Calculated properties

HSE06-D3(BJ)//r2SCAN+rVV10 with a ωB97M-V cluster correction predicts that the etch step (*O)2SiF2 + HF(g) + NH3(g) → (*O)SiF3 + *OH + NH3(g) (HF breaking the Si-O back bond, with NH3 as the proton's relay; once the site has reacted with 1 HF) on α-quartz SiO2(10-10) with a vicinal silanol density of 7.6 nm⁻² (1.31 nm² supercell) (remark: not checked against measurements; a better way to the gas may need less) has an energy required to desorb the volatile reaction product of 0.51 eV.